Formula & System & Theory & Remark & Energy change on moving the solute from a substitutional site in bulk Cu to the segregation site [eV] \\
\hline
Bi at the Σ13 (320)[001] symmetric tilt grain boundary in fcc Cu & solute on the Cu site 1.7 Å away from the interface plane, boundary area of 0.69 nm² per solute atom & r2SCAN meta-GGA & this method missed its lab check & -0.91 \\